DFT results

- FeCrO4, sheet: DFT-PBEsol workfunction 7.04 eV